First-principles data

Compound  Space group  System  Functional  Remark  Result  experiment
Kr  Fm-3m  -  r2SCAN+D3(BJ)-ATM+SOC  -  theoretical band gap 7.82 eV  Kr (solid, Fm-3m): band gap = 11.62 eV (4.2 K, exciton absorption series limit)
rhombohedral sulfur  R-3, No. 148  +2.25% biaxial strain in the (0001) plane  PBEsol+D3  -  average electron effective mass 1.33 m₀  -
HgMgS2  P3m1, No. 156  -  PET-MAD-S 1.6 (machine-learned potential)  -  ΔEf -0.94 eV atom⁻¹  -
SnRuLa3  Fmmm, No. 69  on the lattice of La3RuGa  r2SCAN  -  average nearest-neighbor distance 2.944 Å; avg. 1NN shell distance (Sn site) 2.795 Å  -
ZnCuRhY3Mg3  P-62m, No. 189  -  PBEsol  -  density of states N(E) averaged over approximately EF ± 0.4 eV 0.735 states/eV per atom; energy relative to the ordered P-6 structure 1.852 meV/atom  -
dry ice (carbon dioxide)  -  -  r2SCAN+rVV10  -  average electron effective mass 0.71 m₀  -
lithium tetrachlorogallate  I-4, No. 82  -  DD-RSH-CAM  -  theoretical direct band gap 9.018 eV  -
C4H4N8O2  P21/c  +2.4% uniaxial strain along [001], other dimensions held  HISS  -  theoretical band gap 4.09 eV  -
C6H2F2N2O  P2_12_12_1, No. 19  -  HSE06+D3(BJ)  doubtful: it includes the strain energy of another functional's geometry  ΔEf -0.15 eV atom⁻¹  -
Zn2PbK2S4  C2/m, No. 12  -  PBEsol  -  directional harmonic mean hole mass ⟨1/mh*⟩⁻¹ 1.042 m₀  -
Al7NiRh2Ru4  C2/m, No. 12  at 3 GPa  r2SCAN  -  longest Ru–neighbour distance in the first coordination sphere 2.978 Å; (V − V0)/V0 -1.355 %  -
Mg2STe  Pmc2_1, No. 26  -  LDA  -  ΔEf -1.16 eV atom⁻¹  -